Calculated properties

Ga₂ScB₃N₆ (No. 156)
functional: PET-MAD-S 1.6 (machine-learned potential)
volume: 9 Å³/atom

MoAl (No. 65), uniaxial strain ε = +4.5% along [100]
functional: rSCAN
near-Fermi-level density of states (DOS, window half-width ≈ 0.2 eV): 0.593 states/eV per atom

Cs₂IrCl₆ (No. 225)
functional: WC
near-Fermi-level density of states (DOS, window half-width ≈ 0.2 eV): 0.743 states/eV per atom
spin polarisation in the vicinity of the Fermi level: -83.13 %
maximum site-projected spin moment: 0.576 μ_B

HfGeCSi (No. 156)
functional: PBEsol
volume: 18 Å³/atom